Compound, Symmetry, Case, Method, Result
D03 Fe₃Ga, No. 225, "Zr at the Fe position (next to 8 Fe), 1 in 24", r²SCAN, a-axis length 5.849 angstrom; mean distance between the dopant and its 8 nearest neighbours 2.612 angstrom; volumetric strain based on volume per atom 2.852 %
MgZn3S3Te, Pm, "Li substituting for Zn (site 3 of 3), 8.33% Li", r²SCAN, a-axis length 6.604 angstrom; unit-cell edge length b 3.875 angstrom; unit-cell parameter c 6.989 angstrom; mean distance between the dopant and its 4 nearest neighbours 2.499 angstrom; volumetric strain based on volume per atom -0.648 %
Ru₂Al₃, No. 139, "Ti at the Ru position, 1 in 10", r²SCAN, a-axis length 3.082 angstrom; unit-cell parameter c 14.49 angstrom; mean distance between the dopant and its 14 nearest neighbours 2.828 angstrom; volumetric strain based on volume per atom 1.872 %
pyrite-type GeN2, Pa-3, "Li substituting for Ge, 1 in 8", r²SCAN, a-axis length 4.707 angstrom; mean distance between the dopant and its 6 nearest neighbours 2.106 angstrom; volumetric strain based on volume per atom 1.542 %
MgLa3In12, P4/mmm, "Sr substituting for La (site 1 of 2), 1 in 6", r²SCAN, a-axis length 4.776 angstrom; unit-cell parameter c 18.55 angstrom; mean distance between the dopant and its 12 nearest neighbours 3.394 angstrom; volumetric strain based on volume per atom 0.345 %
Ca₂MgRh₃, No. 194, -, r²SCAN, a-axis length 5.525 angstrom; unit-cell parameter c 8.399 angstrom; density 6.181 g/cm^3; mean nearest-neighbour (NN) spacing 2.793 angstrom; smallest interatomic separation 2.661 angstrom
CsMgTlCl₆, No. 149, "S at the Cl position, 1 in 18", HSE, a-axis length 6.669 angstrom; unit-cell parameter c 7.886 angstrom; mean distance between the dopant and its 2 nearest neighbours 2.585 angstrom; volumetric strain based on volume per atom 0.690 %
La₂Pt₃InSi₄, No. 21, "Ge at the Si position (site 3 of 3), 1 in 12", r²SCAN, a-axis length 6.104 angstrom; unit-cell edge length b 6.105 angstrom; unit-cell parameter c 10.29 angstrom; mean distance between the dopant and its 5 nearest neighbours 2.705 angstrom; volumetric strain based on volume per atom 0.621 %
FePd₅Au₂, No. 139, -, r²SCAN, a-axis length 5.660 angstrom; unit-cell parameter c 7.650 angstrom
Ti2CoPdGe2, Amm2, -, r²SCAN, a-axis length 7.440 angstrom; unit-cell edge length b 11.07 angstrom; unit-cell parameter c 6.416 angstrom
Mn₂ZnC, No. 194, "N at the C position, 12.5% N", GGA-PBEsol, a-axis length 2.817 angstrom; unit-cell parameter c 12.41 angstrom; mean distance between the dopant and its 6 nearest neighbours 1.918 angstrom; volumetric strain based on volume per atom 0.029 %
MgHgZn₄S₆, No. 156, -, r²SCAN, a-axis length 3.892 angstrom; unit-cell parameter c 19.28 angstrom
CrPd₂O₆, -, sheet, r²SCAN, a-axis length 2.982 angstrom; unit-cell edge length b 15.60 angstrom; geometric thickness (center to center of the outermost atoms) 1.982 angstrom
Nb₅Se₄, No. 87, "Bi at the Nb position (7-fold site), 1 in 15", r²SCAN, a-axis length 10.03 angstrom; unit-cell parameter c 3.509 angstrom; mean distance between the dopant and its 7 nearest neighbours 2.935 angstrom; volumetric strain based on volume per atom 3.456 %
KAgCO₃, No. 54, "Ge at the C position, 25% Ge", r²SCAN, a-axis length 5.733 angstrom; unit-cell edge length b 10.58 angstrom; unit-cell parameter c 5.899 angstrom; mean distance between the dopant and its 3 nearest neighbours 1.723 angstrom; volumetric strain based on volume per atom 3.425 %
KO₂Cl, No. 63, "P at the O position, 12.5% P", r²SCAN, a-axis length 6.333 angstrom; unit-cell edge length b 6.821 angstrom; unit-cell parameter c 7.464 angstrom; average distance from the dopant site to its nearest neighbor 1.993 angstrom; volumetric strain based on volume per atom 12.91 %